First-principles data

- trigonal Cs3Br2I in No. 164: r²SCAN conduction-band effective mass 0.38 m₀
- ScIn2Ga2N5 in R3m: GGA-PBEsol conduction-band effective mass 0.14 m₀
- cubic Sr3AsBr3 in No. 221: GGA-PBEsol conduction-band effective mass 0.37 m₀
- orthorhombic Cs2NaInBr3Cl3 in No. 42: GGA-PBEsol conduction-band effective mass 0.36 m₀
- SrAg2S2 in P-3m1: LDA conduction-band effective mass 0.14 m₀
- tetragonal SrPbO3 in No. 140: SCAN conduction-band effective mass 0.24 m₀
- trigonal Cd2HgSSe2 in No. 156: HSE06 conduction-band effective mass 0.08 m₀
- triclinic AgAlSnTe3S in No. 1: LDA (remark: doubtful) conduction-band effective mass 0.15 m₀